Calculated properties

bare Cu(111), reaction [C4H9S]* + Si(NCO)4 → NCO* + [C4H9S]Si(NCO)3 at a full inhibitor layer of butanethiol (bound by BuSH → C4H9S* + ½ H2; 6.1 per nm²), less one molecule per cell,, 1.48 nm² cell, gas at 10 Pa by transition-state theory on r²SCAN+rVV10 (remark: not checked against measurements; with estimated vibrations) => Arrhenius activation energy referenced to the adsorbed state at 250 °C 2.03 eV, base-10 logarithm of the Arrhenius A factor for reaction from the adsorbed precursor state in s⁻¹ at 250 °C 11.8, base-10 logarithm of the unimolecular rate constant from the adsorbed state in s⁻¹ at 250 °C -7.8, log10 of the back-reaction rate constant in s⁻¹ at 250 °C 1.2, Arrhenius activation energy for desorption of the gaseous product at 250 °C 0.80 eV, log10 of the pre-exponential of the product desorption step in s⁻¹ at 250 °C 20.0
methylated amorphous SiO2 (a model of SiOCH), with 2.8 Si-CH3 and 1.4 OH per nm², reaction O-H* + Co(iPr-amd)2 → O-Co(iPr-amd)* + HiPr-amd (Co(iPr-amd)2 = bis(N,N'-diisopropylacetamidinato)cobalt) at a full inhibitor layer of (dimethylamino)trimethylsilane (bound by SiMe3(NMe2) + H* → SiC3H9* + C2H7N; 0.7 per nm²), 1.45 nm² cell, gas at 10 Pa by transition-state theory on optB88-vdW//r²SCAN+rVV10 (remark: not checked against measurements; from a constrained structure, not a true saddle; one patch of a glass that a learned potential made; the slab may have a lower form; with estimated vibrations) => Arrhenius activation energy referenced to the adsorbed state at 250 °C 0.36 eV, base-10 logarithm of the unimolecular rate constant from the adsorbed state in s⁻¹ at 250 °C 8.0, base-10 logarithm of the reactive sticking coefficient, 250 °C -2.9
Ru (0001), bare, reaction C7H18NSi* + H2 → SiMe3(NEt2) + H* at a full inhibitor layer of (diethylamino)trimethylsilane (bound by SiMe3(NEt2) → SiC7H18N* + ½ H2; 1.9 per nm²), 1.57 nm² cell, gas at 10 Pa by transition-state theory on r²SCAN+rVV10 (remark: this method missed its lab check on layers' densities and losses; includes a rearrangement of the surface; the adsorbed molecule has a nearly broken bond; the saddle covers only part of the step) => Arrhenius activation energy referenced to the adsorbed state at 250 °C 0.03 eV, base-10 logarithm of the Arrhenius A factor for reaction from the adsorbed precursor state in s⁻¹ at 250 °C 13.1, base-10 logarithm of the unimolecular rate constant from the adsorbed state in s⁻¹ at 250 °C 12.8
amorphous Si3N4 with 4.3 NH2 and 4.3 NH per nm², reaction N-H* + MoO2Cl2 → N-MoO2Cl* + HCl at a full inhibitor layer of octylphosphonic acid (bound by OctPO3H2 + NH2* → PC8H18O3* + NH3; 4.3 per nm²), 1.16 nm² cell, gas at 10 Pa by transition-state theory on r²SCAN+rVV10 (remark: not checked against measurements; from a constrained structure, not a true saddle; its edge-sharing tetrahedra may be unusually reactive; one patch of a glass that a learned potential made; other bonds change too; the slab has a lower form; the true top may be higher; with estimated vibrations) => Arrhenius activation energy referenced to the adsorbed state at 400 °C 1.58 eV, base-10 logarithm of the Arrhenius A factor for reaction from the adsorbed precursor state in s⁻¹ at 400 °C 12.4, base-10 logarithm of the unimolecular rate constant from the adsorbed state in s⁻¹ at 400 °C 0.5, base-10 logarithm of the reactive sticking coefficient, 400 °C -14.1
pristine TiN(100), reaction C5H9O2* + H2 → tBuCOOH + H* at a full inhibitor layer of pivalic acid (bound by tBuCOOH → C5H9O2* + ½ H2; 3.9 per nm²), 1.78 nm² cell, gas at 10 Pa by transition-state theory on r²SCAN+rVV10 (remark: this method missed its lab check on layers' densities and losses; a higher saddle may lie on the way; the reference surface relaxed to a lower form) => Arrhenius activation energy referenced to the adsorbed state at 250 °C 1.93 eV, base-10 logarithm of the Arrhenius A factor for reaction from the adsorbed precursor state in s⁻¹ at 250 °C 11.9, base-10 logarithm of the unimolecular rate constant from the adsorbed state in s⁻¹ at 250 °C -6.7, log10 of the back-reaction rate constant in s⁻¹ at 250 °C 12.7, base-10 logarithm of the reactive sticking coefficient, 250 °C -19.8
amorphous WO3 slab with 4.1 OH per nm², standing in for the native oxide on W, on which O-H* + MoO2Br2 → O-MoO2Br* + HBr has taken place, reaction MoO2Br* + H2 → MoHO2* + HBr, 1.46 nm² cell, gas at 10 Pa by transition-state theory on optB88-vdW//r²SCAN+rVV10 (remark: not checked against measurements; one patch of a glass that a learned potential made) => Arrhenius activation energy referenced to the adsorbed state at 250 °C 1.08 eV, base-10 logarithm of the unimolecular rate constant from the adsorbed state in s⁻¹ at 250 °C -0.3, log10 of the back-reaction rate constant in s⁻¹ at 250 °C 11.1, Arrhenius activation energy for desorption of the gaseous product at 250 °C 0.31 eV, lg(k_des/s⁻¹) for gaseous product desorption, T = 250 °C 11.2, base-10 logarithm of the reactive sticking coefficient, 250 °C -12.6
amorphous Al2O3 with 7.2 OH per nm², reaction C4H10O3P* + H2O → BuPO3H2 + OH* at a full inhibitor layer of butylphosphonic acid (bound by BuPO3H2 + OH* → PC4H10O3* + H2O; 5.4 per nm²), 1.11 nm² cell, gas at 10 Pa by transition-state theory on HSE06-D3(BJ)//r²SCAN+rVV10 (remark: r2SCAN+rVV10 missed its lab check on layers' densities and losses; an upper limit; one patch of a glass that a learned potential made; the reference surface relaxed to a lower form; the slab has a lower form) => Arrhenius activation energy referenced to the adsorbed state at 250 °C 0.96 eV, base-10 logarithm of the unimolecular rate constant from the adsorbed state in s⁻¹ at 250 °C 2.0, base-10 logarithm of the reactive sticking coefficient, 250 °C -11.7
amorphous Ta2O5 with 4.7 OH·nm⁻² following the surface reaction O-H* + Ru(cymene)(chd) → O-Ru(cymene)(chd·H)*, reaction Ru(cymene)(chd·H)* + H2 → RuH(cymene)* + chd·H2, 1.27 nm² cell, gas at 10 Pa by transition-state theory on r²SCAN+rVV10 (remark: not checked against measurements; a higher saddle may lie on the way; a lower path may exist; one patch of a glass that a learned potential made; other bonds change too; the saddle may be that of another motion; the slab has a lower form) => Arrhenius activation energy referenced to the adsorbed state at 250 °C 1.05 eV, base-10 logarithm of the Arrhenius A factor for reaction from the adsorbed precursor state in s⁻¹ at 250 °C 11.8, base-10 logarithm of the unimolecular rate constant from the adsorbed state in s⁻¹ at 250 °C 1.7, log10 of the back-reaction rate constant in s⁻¹ at 250 °C 8.6, base-10 logarithm of the reactive sticking coefficient, 250 °C -11.3
amorphous MoO3 with 4.1 OH per nm² (a model of molybdenum's native oxide), reaction Ru(EtCp)2 → C14H17Ru* + H* (by C-H scission, and then H2O leaves to the gas; Ru(EtCp)2 = bis(ethylcyclopentadienyl)ruthenium) at a full inhibitor layer of 3-hexyne (bound by hexyne + H* → C6H11*; 2.7 per nm²), less one molecule per cell,, 1.46 nm² cell, gas at 10 Pa by transition-state theory on r²SCAN+rVV10 (remark: not checked against measurements; from a constrained structure, not a true saddle; one patch of a glass that a learned potential made; with estimated vibrations) => Arrhenius activation energy referenced to the adsorbed state at 250 °C 1.23 eV, base-10 logarithm of the Arrhenius A factor for reaction from the adsorbed precursor state in s⁻¹ at 250 °C 13.6, base-10 logarithm of the unimolecular rate constant from the adsorbed state in s⁻¹ at 250 °C 1.8, log10 of the back-reaction rate constant in s⁻¹ at 250 °C 4.7, base-10 logarithm of the reactive sticking coefficient, 250 °C -10.0
Mo (110), bare, reaction MoCl5 → MoCl4* + Cl* at a full inhibitor layer of phenylphosphonic acid (bound by PhPO3H2 → PC6H6O3* + ½ H2; 2.0 per nm²), 1.54 nm² cell, gas at 10 Pa by transition-state theory on optB88-vdW//r²SCAN+rVV10 (remark: not checked against measurements; each molecule is taken to wait as the bound ion; from a constrained structure, not a true saddle; the adsorbed precursor is ionized, so this holds only at about one per cell; the inhibitors move aside, over an unknown barrier; with estimated vibrations) => Arrhenius activation energy referenced to the adsorbed state at 400 °C 1.22 eV, base-10 logarithm of the unimolecular rate constant from the adsorbed state in s⁻¹ at 400 °C 2.8
bare Rh(111), reaction [C4H9S]* + HfCl4 → Cl* + [C4H9S]HfCl3 at a full inhibitor layer of butanethiol (bound by BuSH → C4H9S* + ½ H2; 7.0 per nm²), less one molecule per cell,, 0.99 nm² cell, gas at 10 Pa by transition-state theory on optB88-vdW//r²SCAN+rVV10 (remark: not checked against measurements; a higher saddle may lie on the way; from a constrained structure, not a true saddle; its electronic state is in doubt; r2SCAN+rVV10's magnetism here may be an artefact; the reference layer relaxed to a lower form; with estimated vibrations) => Arrhenius activation energy referenced to the adsorbed state at 250 °C 3.06 eV, base-10 logarithm of the unimolecular rate constant from the adsorbed state in s⁻¹ at 250 °C -17.4, base-10 logarithm of the reactive sticking coefficient, 250 °C -30.0
H-passivated Si(100)-2×1 with each dimer atom bonded to one H, reaction C4H10O3P* + H2 → BuPO3H2 + H* at a full inhibitor layer of butylphosphonic acid (bound by BuPO3H2 + H* → PC4H10O3* + H2; 5.1 per nm²), 1.18 nm² cell, gas at 10 Pa by transition-state theory on ωB97M-V//r²SCAN+rVV10 (remark: r2SCAN+rVV10 missed its lab check on layers' densities and losses; an upper limit; from a constrained structure, not a true saddle; with estimated vibrations) => Arrhenius activation energy referenced to the adsorbed state at 250 °C 2.86 eV, base-10 logarithm of the unimolecular rate constant from the adsorbed state in s⁻¹ at 250 °C -16.6, base-10 logarithm of the reactive sticking coefficient, 250 °C -28.8
hydroxylated monoclinic HfO2(-111) surface with 2.3 terminal and 2.3 bridging OH groups per nm², reaction [C6H6N]* + HfCl4 → Cl* + [C6H6N]HfCl3 at a full inhibitor layer of aniline (bound by aniline + OH* → C6H6N* + H2O; 4.6 per nm²), less one molecule per cell,, 1.31 nm² cell, gas at 10 Pa by transition-state theory on r²SCAN+rVV10 (remark: not checked against measurements; from a constrained structure, not a true saddle; the top may be a constrained point on the way into the layer; with estimated vibrations) => Arrhenius activation energy referenced to the adsorbed state at 250 °C 0.47 eV, base-10 logarithm of the Arrhenius A factor for reaction from the adsorbed precursor state in s⁻¹ at 250 °C 13.1, base-10 logarithm of the unimolecular rate constant from the adsorbed state in s⁻¹ at 250 °C 8.6, log10 of the back-reaction rate constant in s⁻¹ at 250 °C 7.9, base-10 logarithm of the reactive sticking coefficient, 250 °C -4.2
clean β-Mo2N-type tetragonal W2N(001), reaction Ru(EtCp)2 → C14H17Ru* + H* (by C-H scission, on the surface's metal atoms; Ru(EtCp)2 = bis(ethylcyclopentadienyl)ruthenium), 1.46 nm² cell, gas at 10 Pa by transition-state theory on optB88-vdW//r²SCAN+rVV10 (remark: r2SCAN+rVV10 missed its lab check on sticking probabilities; crowded by its periodic images; its electronic state is in doubt; the adsorbed molecule has a nearly broken bond; the slab has a lower form) => Arrhenius activation energy referenced to the adsorbed state at 250 °C 0.15 eV, base-10 logarithm of the unimolecular rate constant from the adsorbed state in s⁻¹ at 250 °C 11.9
wurtzite CoO(0001) with 5.7 bridging OH per nm² (a model of cobalt's native oxide), reaction Ru(cymene)(chd) → C16H21Ru* + H* (by C-H scission, and then H2O leaves to the gas, taking the surface's OH with it; Ru(cymene)(chd) = (1,3-cyclohexadiene)(p-cymene)ruthenium), 1.40 nm² cell, gas at 10 Pa by transition-state theory on optB88-vdW//r²SCAN+rVV10 (remark: r2SCAN+rVV10 missed its lab check on sticking probabilities; a lower path may exist; this method nearly closes the oxide's gap; with estimated vibrations) => Arrhenius activation energy referenced to the adsorbed state at 250 °C 1.25 eV, base-10 logarithm of the unimolecular rate constant from the adsorbed state in s⁻¹ at 250 °C 0.1, log10 of the back-reaction rate constant in s⁻¹ at 250 °C 7.7, base-10 logarithm of the reactive sticking coefficient, 250 °C -6.9
bare cubic TaN(100), distorted, reaction Ru(chd)(CO)3 → C9H7O3Ru* + H* (by C-H scission, on the surface's metal atoms; Ru(chd)(CO)3 = tricarbonyl(1,3-cyclohexadiene)ruthenium), 1.54 nm² cell, gas at 10 Pa by transition-state theory on r²SCAN+rVV10 (remark: this method missed its lab check on sticking probabilities; a structure isn't fully relaxed; other bonds change too; the ideal slab's distortion is peculiar to this cell) => Arrhenius activation energy referenced to the adsorbed state at 250 °C 1.20 eV, base-10 logarithm of the Arrhenius A factor for reaction from the adsorbed precursor state in s⁻¹ at 250 °C 13.2, base-10 logarithm of the unimolecular rate constant from the adsorbed state in s⁻¹ at 250 °C 1.6, base-10 logarithm of the reactive sticking coefficient, 250 °C 0.0
W (110), bare, reaction C8H18O3P* + H2 → OctPO3H2 + H* at a full inhibitor layer of octylphosphonic acid (bound by OctPO3H2 → PC8H18O3* + ½ H2; 5.4 per nm²), 1.48 nm² cell, gas at 10 Pa by transition-state theory on optB88-vdW//r²SCAN+rVV10 (remark: r2SCAN+rVV10 missed its lab check on layers' densities and losses) => Arrhenius activation energy referenced to the adsorbed state at 250 °C 0.97 eV, base-10 logarithm of the unimolecular rate constant from the adsorbed state in s⁻¹ at 250 °C 3.5, log10 of the back-reaction rate constant in s⁻¹ at 250 °C 12.9, Arrhenius activation energy for desorption of the gaseous product at 250 °C 2.18 eV, lg(k_des/s⁻¹) for gaseous product desorption, T = 250 °C 3.0, base-10 logarithm of the reactive sticking coefficient, 250 °C -22.7
Si0.5Ge0.5(100)-(2×1), with one H on each dimer atom, reaction Ge-H* + Si3H8 → Ge-SiH(SiH3)2* + H2, 1.22 nm² cell, gas at 10 Pa by transition-state theory on r²SCAN+rVV10 (remark: this method missed its lab check on sticking probabilities; one random arrangement of the alloy) => Arrhenius activation energy referenced to the adsorbed state at 250 °C 1.90 eV, base-10 logarithm of the Arrhenius A factor for reaction from the adsorbed precursor state in s⁻¹ at 250 °C 12.7, base-10 logarithm of the unimolecular rate constant from the adsorbed state in s⁻¹ at 250 °C -5.6, log10 of the back-reaction rate constant in s⁻¹ at 250 °C -10.5, base-10 logarithm of the reactive sticking coefficient, 250 °C -19.3
native-oxide model for ruthenium consisting of a disordered RuO2 layer on Ru(0001) with 3.8 OH per square nanometre, reaction C3H9OSi* + H2O → C3H10OSi + OH* at a full inhibitor layer of (dimethylamino)trimethylsilane (bound by SiMe3(NMe2) + H* → SiC3H9* + C2H7N; 2.5 per nm²), 1.57 nm² cell, gas at 10 Pa by transition-state theory on optB88-vdW//r²SCAN+rVV10 (remark: r2SCAN+rVV10 missed its lab check on layers' densities and losses; a higher saddle may lie on the way; its electronic state is in doubt; one patch of a glass that a learned potential made) => Arrhenius activation energy referenced to the adsorbed state at 250 °C 1.05 eV, base-10 logarithm of the unimolecular rate constant from the adsorbed state in s⁻¹ at 250 °C 2.7, base-10 logarithm of the reactive sticking coefficient, 250 °C -7.8
hydroxylated hexagonal La2O3(0001), with 10.0 OH per nm², reaction [C4H9S]* + MoO2Cl2 → Cl* + [C4H9S]MoO2Cl at a full inhibitor layer of butanethiol (bound by BuSH + OH* → C4H9S* + H2O; 5.8 per nm²), 1.20 nm² cell, gas at 10 Pa by transition-state theory on HSE06-D3(BJ)//r²SCAN+rVV10 (remark: not checked against measurements; from a constrained structure, not a true saddle; the constraint may raise the top; the slab has a lower form; the surface has many forms, and lower ones may exist; with estimated vibrations) => Arrhenius activation energy referenced to the adsorbed state at 400 °C 1.05 eV, base-10 logarithm of the unimolecular rate constant from the adsorbed state in s⁻¹ at 400 °C 3.4, base-10 logarithm of the reactive sticking coefficient, 400 °C -11.5
a-InGaZnO4 slab with 6.9 surface OH per nm², reaction Mo(PhEt)2 → Mo(PhEt)* + PhEt (Mo(PhEt)2 = bis(ethylbenzene)molybdenum), 1.16 nm² cell, gas at 10 Pa by transition-state theory on HSE06-D3(BJ)//r²SCAN+rVV10 (remark: r2SCAN+rVV10 missed its lab check on sticking probabilities; a lower path may exist; an electron probably moves on adsorption; crowded by its periodic images; one patch of a glass that a learned potential made; the slab has a lower form) => Arrhenius activation energy referenced to the adsorbed state at 250 °C 1.85 eV, base-10 logarithm of the unimolecular rate constant from the adsorbed state in s⁻¹ at 250 °C -4.6